DFT (r2SCAN) gives Hf7TiO16 [P-1] a formation energy of -3.73 eV per atom.